Calculated properties

* La2Ru6InSi3 (Pmm2): PBEsol density of states N(E) averaged over approximately EF ± 0.4 eV 0.810 states/eV per atom
* Ti₂HfCN₂ (#44), point defect V_C⁰, 30-atom simulation cell: PBEsol density of states N(E) averaged over approximately EF ± 0.4 eV 0.351 states/eV per atom
* NbSnS₂ (#194), point defect O_S, O doping level: 25%: LDA density of states N(E) averaged over approximately EF ± 0.4 eV 0.284 states/eV per atom
* Ti2TaAlC2 (P63/mmc), Mg substituting for Ti, 8.33% Mg: PBE density of states N(E) averaged over approximately EF ± 0.4 eV 0.337 states/eV per atom
* 1T-titanium(IV) selenide, point defect Tiᵢ⁰, 27-atom simulation cell: PBE+D3(BJ) density of states N(E) averaged over approximately EF ± 0.4 eV 0.457 states/eV per atom
* TiTaAg₃Al₃ (#25), point defect Al_Ti⁰, 32-atom simulation cell: r2SCAN density of states N(E) averaged over approximately EF ± 0.4 eV 0.587 states/eV per atom
* VMoN₂ (#164), point defect Hᵢ⁰, 36-atom simulation cell: r2SCAN+rVV10 density of states N(E) averaged over approximately EF ± 0.4 eV 0.443 states/eV per atom
* NbWSe₄ (#59), point defect Liᵢ⁰, 24-atom simulation cell: r2SCAN+rVV10 (remark: doubtful) density of states N(E) averaged over approximately EF ± 0.4 eV 0.357 states/eV per atom
* TaNb3N4 (Fmm2), B substituting for N (next to 4 Nb and 2 Ta), 25% B: PBEsol density of states N(E) averaged over approximately EF ± 0.4 eV 0.506 states/eV per atom
* WMo7N8 (Cm), neutral Mo vacancy (site 4 of 5), 32-atom cell: LDA density of states N(E) averaged over approximately EF ± 0.4 eV 0.430 states/eV per atom
* TiN (titanium(III) nitride) (#194), point defect V_Ti⁰, 48-atom simulation cell: r2SCAN density of states N(E) averaged over approximately EF ± 0.4 eV 0.339 states/eV per atom
* Ag₅Pb₂O₆ (#162), point defect Ga_Pb, substituted fraction x = 1/4: PBE density of states N(E) averaged over approximately EF ± 0.4 eV 0.071 states/eV per atom
* epsilon-trinickel nitride, point defect Nᵢ⁰, 24-atom simulation cell: SCAN density of states N(E) averaged over approximately EF ± 0.4 eV 0.561 states/eV per atom
* HfZrN₂ (#12), point defect C_N (next to 3 Hf and 3 Zr), C doping level: 12.5%: r2SCAN density of states N(E) averaged over approximately EF ± 0.4 eV 0.277 states/eV per atom
* LiPd₇ (#225), point defect Ga_Li, substituted fraction x = 1/4: PBEsol (remark: doubtful) density of states N(E) averaged over approximately EF ± 0.4 eV 1.115 states/eV per atom
* NaAgSc₂Se₄ (#123): PBEsol density of states N(E) averaged over approximately EF ± 0.4 eV 0.238 states/eV per atom